First-principles data

According to rev-vdW-DF2, subsurface interstitial B under the Sc-terminated ScSi(010) surface (axes c < a < b, 1.7 B atoms/nm², most stable site 2.15 to 4.3 Å deep) has a height of the boron atom over the uppermost atoms of the pristine surface of -3.29 Å, a r(B–nearest Si) of 2.10 Å, a r(B–nearest Sc) of 2.26 Å and a net Bader charge of B of -1.59 e. At the rev-vdW-DF2 level, TiSi2(131) (C54 structure) with mixed Si/Ti termination and subsurface interstitial B (axes a < b < c, 1.4 B atoms/nm², most stable site 2.15 to 4.3 Å deep) shows a height of the boron atom over the uppermost atoms of the pristine surface of -3.14 Å, a r(B–nearest Si) of 2.00 Å, a r(B–nearest Ti) of 2.43 Å and a net Bader charge of B of -1.94 e.